Calculated properties

We ran LDA (VWN) on ScNbMnFe [P42/mmc, No. 131] ((001) plane strained biaxially by +1.5%) and found that its theoretical E_gap is 0.00 eV.

When MgPt4PdSb [P4/mmm] (-0.75% biaxial strain in the (001) plane) is calculated with SCAN, the theoretical E_gap is 0.00 eV.

We ran hybrid DFT (HSE06) on ScPd8 [I4/mmm] and found that its theoretical E_gap is 0.00 eV.

When SrAu2GaAl [I-4m2, No. 119] (keeping the SrPt2GaAl lattice) is calculated with hybrid DFT (HSE06), the theoretical E_gap is 0.00 eV.

We ran hybrid DFT (HSE06) on Hf2Se3 [C2/m, No. 12] and found that its theoretical E_gap is 0.00 eV.

When Ba2SrV2O8 [R-3m, No. 166] is calculated with GW (G₀W₀@r2SCAN), the theoretical E_gap is 6.33 eV.

We ran rev-vdW-DF2 on ordered WSe1.5Te0.5 [P-6m2, No. 187] and found that its theoretical E_gap is 0.70 eV.

We ran DFT (PBEsol) on Mn2Co4AlGe [P4/mmm] (+3% uniaxial strain along [001]) and found that its theoretical E_gap is 0.00 eV.